| Compound | Symmetry | Case | Functional | Result |
|---|---|---|---|---|
| TaTi7N4 | Immm, no. 71 | dopants on nearby sites | DFT-r2SCAN | electronic density of states near the Fermi level (within about 0.4 eV) 0.459 states/eV per atom |
| Hf4GeC2P | P-6m2 | - | HISS | electronic density of states near the Fermi level (within about 0.4 eV) 0.240 states/eV per atom |
| NiB | C2/c, no. 15 | - | DFT-PBEsol | electronic density of states near the Fermi level (within about 0.4 eV) 0.474 states/eV per atom |
| Cu3AsSe4 | I-42m, no. 121 | Fe(As), on 1 of 4 sublattice sites | DFT-r2SCAN | electronic density of states near the Fermi level (within about 0.4 eV) 0.424 states/eV per atom; electron spin polarization in an energy window around E_F 10.13 %; M_tot per cell 3.269 μB; largest local magnetic moment (spin contribution) 3.452 μB |
| 2H-TaSe2 | P63/mmc | - | HISS | electronic density of states near the Fermi level (within about 0.4 eV) 0.533 states/eV per atom |
| TiNbGaC | P63mc, no. 186 | - | DFT-HSE06 | electronic density of states near the Fermi level (within about 0.4 eV) 0.252 states/eV per atom |
| Na2LiAu3 | P63/mmc | - | BLYP | electronic density of states near the Fermi level (within about 0.4 eV) 0.253 states/eV per atom |
| Ti3NbMn4 | Pmmm, no. 47 | Ti-site vanadium (14-fold site), on 1 of 12 sublattice sites | DFT-HSE06 | electronic density of states near the Fermi level (within about 0.4 eV) 0.784 states/eV per atom |